Calculated properties

- gaseous CF3Br, name: bromotrifluoromethane: binary-encounter-Bethe (BEB) theory on G0W0 levels//ωB97X-D3(BJ) (remark: not checked against measurements) ⟨σ_ion v⟩ for Maxwellian electrons at kT_e = 2 eV 8.8e-17 m³/s, ⟨σ_ion v⟩ for Maxwellian electrons at kT_e = 3 eV 9.3e-16 m³/s, ⟨σ_ion v⟩ for Maxwellian electrons at kT_e = 5 eV 7.4e-15 m³/s, ⟨σ_ion v⟩ for Maxwellian electrons at kT_e = 10 eV 4.6e-14 m³/s
- gaseous SiH3(CH2Ph), name: (benzyl)silane: binary-encounter-Bethe (BEB) theory on G0W0 levels//ωB97X-D3(BJ) (remark: not checked against measurements) ⟨σ_ion v⟩ for Maxwellian electrons at kT_e = 2 eV 6.8e-16 m³/s, ⟨σ_ion v⟩ for Maxwellian electrons at kT_e = 3 eV 5.1e-15 m³/s, ⟨σ_ion v⟩ for Maxwellian electrons at kT_e = 5 eV 3.1e-14 m³/s, ⟨σ_ion v⟩ for Maxwellian electrons at kT_e = 10 eV 1.6e-13 m³/s
- gaseous GaF2(OH), name: difluoro(hydroxo)gallium: binary-encounter-Bethe (BEB) theory on G0W0 levels//ωB97X-D3(BJ) (remark: not checked against measurements) ⟨σ_ion v⟩ for Maxwellian electrons at kT_e = 2 eV 3.1e-17 m³/s, ⟨σ_ion v⟩ for Maxwellian electrons at kT_e = 3 eV 4.4e-16 m³/s, ⟨σ_ion v⟩ for Maxwellian electrons at kT_e = 5 eV 4.4e-15 m³/s, ⟨σ_ion v⟩ for Maxwellian electrons at kT_e = 10 eV 3.2e-14 m³/s
- gaseous MoCl(OH), name: chloro(hydroxo)molybdenum: binary-encounter-Bethe (BEB) theory on G0W0 levels//ωB97X-D3(BJ) (remark: not checked against measurements) ⟨σ_ion v⟩ for Maxwellian electrons at kT_e = 2 eV 5.2e-16 m³/s, ⟨σ_ion v⟩ for Maxwellian electrons at kT_e = 3 eV 3.6e-15 m³/s, ⟨σ_ion v⟩ for Maxwellian electrons at kT_e = 5 eV 2e-14 m³/s, ⟨σ_ion v⟩ for Maxwellian electrons at kT_e = 10 eV 9.1e-14 m³/s
- gaseous HfF3, name: hafnium trifluoride: binary-encounter-Bethe (BEB) theory on G0W0 levels//ωB97X-D3(BJ) (remark: not checked against measurements) ⟨σ_ion v⟩ for Maxwellian electrons at kT_e = 2 eV 2.5e-16 m³/s, ⟨σ_ion v⟩ for Maxwellian electrons at kT_e = 3 eV 1.5e-15 m³/s, ⟨σ_ion v⟩ for Maxwellian electrons at kT_e = 5 eV 8.5e-15 m³/s, ⟨σ_ion v⟩ for Maxwellian electrons at kT_e = 10 eV 4.4e-14 m³/s
- gaseous InBr3(OMe2), name: tribromo(dimethyl ether)indium: binary-encounter-Bethe (BEB) theory on G0W0 levels//ωB97X-D3(BJ) (remark: not checked against measurements) ⟨σ_ion v⟩ for Maxwellian electrons at kT_e = 2 eV 7.4e-16 m³/s, ⟨σ_ion v⟩ for Maxwellian electrons at kT_e = 3 eV 6e-15 m³/s, ⟨σ_ion v⟩ for Maxwellian electrons at kT_e = 5 eV 3.8e-14 m³/s, ⟨σ_ion v⟩ for Maxwellian electrons at kT_e = 10 eV 1.8e-13 m³/s
- gaseous ReF6, name: rhenium hexafluoride: binary-encounter-Bethe (BEB) theory on G0W0 levels//ωB97X-D3(BJ) (remark: not checked against measurements) ⟨σ_ion v⟩ for Maxwellian electrons at kT_e = 2 eV 3.1e-17 m³/s, ⟨σ_ion v⟩ for Maxwellian electrons at kT_e = 3 eV 4.7e-16 m³/s, ⟨σ_ion v⟩ for Maxwellian electrons at kT_e = 5 eV 5.4e-15 m³/s, ⟨σ_ion v⟩ for Maxwellian electrons at kT_e = 10 eV 4.4e-14 m³/s
- gaseous NbCl, name: niobium monochloride: binary-encounter-Bethe (BEB) theory on G0W0 levels//ωB97X-D3(BJ) (remark: not checked against measurements) ⟨σ_ion v⟩ for Maxwellian electrons at kT_e = 2 eV 1.3e-15 m³/s, ⟨σ_ion v⟩ for Maxwellian electrons at kT_e = 3 eV 6.5e-15 m³/s, ⟨σ_ion v⟩ for Maxwellian electrons at kT_e = 5 eV 2.9e-14 m³/s, ⟨σ_ion v⟩ for Maxwellian electrons at kT_e = 10 eV 1.1e-13 m³/s
- gaseous SnMe2(tBu), name: (tert-butyl)dimethyltin: binary-encounter-Bethe (BEB) theory on G0W0 levels//ωB97X-D3(BJ) (remark: not checked against measurements) ⟨σ_ion v⟩ for Maxwellian electrons at kT_e = 2 eV 1.1e-15 m³/s, ⟨σ_ion v⟩ for Maxwellian electrons at kT_e = 3 eV 6.7e-15 m³/s, ⟨σ_ion v⟩ for Maxwellian electrons at kT_e = 5 eV 3.8e-14 m³/s, ⟨σ_ion v⟩ for Maxwellian electrons at kT_e = 10 eV 1.8e-13 m³/s
- gaseous SiO(OH)2, name: dihydroxooxosilicon: binary-encounter-Bethe (BEB) theory on G0W0 levels//ωB97X-D3(BJ) (remark: not checked against measurements) ⟨σ_ion v⟩ for Maxwellian electrons at kT_e = 2 eV 9.6e-17 m³/s, ⟨σ_ion v⟩ for Maxwellian electrons at kT_e = 3 eV 9.9e-16 m³/s, ⟨σ_ion v⟩ for Maxwellian electrons at kT_e = 5 eV 7.7e-15 m³/s, ⟨σ_ion v⟩ for Maxwellian electrons at kT_e = 10 eV 4.6e-14 m³/s
- gaseous GaH2(SMe), name: dihydrido(methanethiolato)gallium: binary-encounter-Bethe (BEB) theory on G0W0 levels//ωB97X-D3(BJ) (remark: not checked against measurements) ⟨σ_ion v⟩ for Maxwellian electrons at kT_e = 2 eV 4.1e-16 m³/s, ⟨σ_ion v⟩ for Maxwellian electrons at kT_e = 3 eV 3e-15 m³/s, ⟨σ_ion v⟩ for Maxwellian electrons at kT_e = 5 eV 1.8e-14 m³/s, ⟨σ_ion v⟩ for Maxwellian electrons at kT_e = 10 eV 8.7e-14 m³/s
- gaseous SiBr(OMe), name: bromo(methoxo)silicon: binary-encounter-Bethe (BEB) theory on G0W0 levels//ωB97X-D3(BJ) (remark: not checked against measurements) ⟨σ_ion v⟩ for Maxwellian electrons at kT_e = 2 eV 4.1e-16 m³/s, ⟨σ_ion v⟩ for Maxwellian electrons at kT_e = 3 eV 3.2e-15 m³/s, ⟨σ_ion v⟩ for Maxwellian electrons at kT_e = 5 eV 2e-14 m³/s, ⟨σ_ion v⟩ for Maxwellian electrons at kT_e = 10 eV 9.4e-14 m³/s